DFT results

## ScTiAuGa (P4mm), in the ScTiIrGa lattice
DFT-r2SCAN results
density of states within about 0.2 eV of the Fermi level: 0.826 states/eV per atom
mean Fermi velocity: 3.074 10⁵ m/s
Drude plasma energy (mean over directions): 3.940 eV
Drude plasma energy (in the basal plane): 4.262 eV
Drude plasma energy (along c): 3.199 eV
resistivity times mean free path, ρλ (mean over directions): 12.00 10⁻¹⁶ Ω m²

## CaRh3SiGe (P-6m2)
N12 results
density of states within about 0.2 eV of the Fermi level: 0.369 states/eV per atom

## Ta3Pt4Cu (Pmmm), in the Ta3Ru4Cu lattice
DFT (LDA) results
density of states within about 0.2 eV of the Fermi level: 0.702 states/eV per atom

## AuPd (I41/amd), on the lattice of AuCu
DFT-PBEsol results
density of states within about 0.2 eV of the Fermi level: 0.622 states/eV per atom
mean Fermi velocity: 4.392 10⁵ m/s

## Au2AgSn (I-4m2)
DFT-HSE06 results
density of states within about 0.2 eV of the Fermi level: 0.242 states/eV per atom
mean Fermi velocity: 9.944 10⁵ m/s

## TiGaSi (Cmcm)
r2SCAN+SOC results
density of states within about 0.2 eV of the Fermi level: 0.483 states/eV per atom

## RuNiCu2Al4 (Pmmm)
DFT-r2SCAN results
density of states within about 0.2 eV of the Fermi level: 0.318 states/eV per atom

## TiV5Sb2 (P-4m2)
HSEsol results
density of states within about 0.2 eV of the Fermi level: 0.504 states/eV per atom

## SrLiO2 (P4/mmm)
r2SCAN+D3(BJ)-ATM results
density of states within about 0.2 eV of the Fermi level: 0.844 states/eV per atom
mean Fermi velocity: 2.395 10⁵ m/s
Drude plasma energy (mean over directions): 3.682 eV
Drude plasma energy (in the basal plane): 4.483 eV
resistivity times mean free path, ρλ (mean over directions): 10.75 10⁻¹⁶ Ω m²
resistivity times mean free path, ρλ (in the basal plane): 7.366 10⁻¹⁶ Ω m²

## Ti3GaC (Cmcm), uniaxially strained by -2.4% along [001]
r2SCAN+SOC results
density of states within about 0.2 eV of the Fermi level: 0.617 states/eV per atom
energy relative to the unstrained cell: 7.987 meV/atom
uniaxial stress, positive in tension: -7.671 GPa

## BaAuInGe2 (I-4m2), in the BaAuAgGe2 lattice
DFT-PBEsol results
density of states within about 0.2 eV of the Fermi level: 0.234 states/eV per atom
Drude plasma energy (mean over directions): 3.845 eV
Drude plasma energy (in the basal plane): 3.982 eV
Drude plasma energy (along c): 3.553 eV
resistivity times mean free path, ρλ (mean over directions): 27.26 10⁻¹⁶ Ω m²
resistivity times mean free path, ρλ (in the basal plane): 25.19 10⁻¹⁶ Ω m²

## Ga3Sb2 (P-3m1)
SCAN results
density of states within about 0.2 eV of the Fermi level: 0.366 states/eV per atom

## CaCoRuGe2 (I-4m2)
vdW-DF3-opt1 results
density of states within about 0.2 eV of the Fermi level: 0.576 states/eV per atom

## ScAu2Cd (Fm-3m), on the lattice of CeAu2Cd
DFT-PBEsol results
density of states within about 0.2 eV of the Fermi level: 0.619 states/eV per atom
mean Fermi velocity: 6.243 10⁵ m/s

## NbHf3C4 (Pmmm)
HISS results
density of states within about 0.2 eV of the Fermi level: 0.155 states/eV per atom

## Nb5Ta (C2/m)
DFT-HSE06 results
density of states within about 0.2 eV of the Fermi level: 1.180 states/eV per atom

## Ag2HgSbTe4 (I-42m)
DFT-r2SCAN results
density of states within about 0.2 eV of the Fermi level: 0.423 states/eV per atom

## MnSeF (P3m1)
DFT (LDA) results
density of states within about 0.2 eV of the Fermi level: 0.436 states/eV per atom
mean Fermi velocity: 2.652 10⁵ m/s
spin polarisation near the Fermi level: 65.03 %
largest spin moment on one atom: 3.823 μB

## PtRh2 (Cmcm)
DFT (LDA) results
density of states within about 0.2 eV of the Fermi level: 1.871 states/eV per atom

## AgCuSi (F-43m)
HISS+SOC results
density of states within about 0.2 eV of the Fermi level: 0.304 states/eV per atom
mean Fermi velocity: 13.38 10⁵ m/s

## BaVNiAs2 (I-4m2), in the BaVNiP2 lattice
PBEsol+SOC results
density of states within about 0.2 eV of the Fermi level: 0.523 states/eV per atom
largest spin moment on one atom: 1.057 μB
largest orbital moment on one atom, in size: 0.008 μB

## hcp Al, under uniaxial strain of +1.6% in the [0001] direction, other dimensions fixed
DFT-HSE06 results
remark: doubtful: the k-mesh, or the interpolation on it, may be too coarse
density of states within about 0.2 eV of the Fermi level: 0.382 states/eV per atom

## LaZnGa2 (R-3m)
DFT-r2SCAN results
density of states within about 0.2 eV of the Fermi level: 0.336 states/eV per atom
mean Fermi velocity: 6.281 10⁵ m/s
Drude plasma energy (mean over directions): 4.136 eV
Drude plasma energy (in the basal plane): 4.218 eV
Drude plasma energy (along c): 3.967 eV
resistivity times mean free path, ρλ (mean over directions): 19.76 10⁻¹⁶ Ω m²

## Fe2Ga3 (P-3m1)
PBEsol+SOC results
density of states within about 0.2 eV of the Fermi level: 0.578 states/eV per atom
largest spin moment on one atom: 2.031 μB
largest orbital moment on one atom, in size: 0.068 μB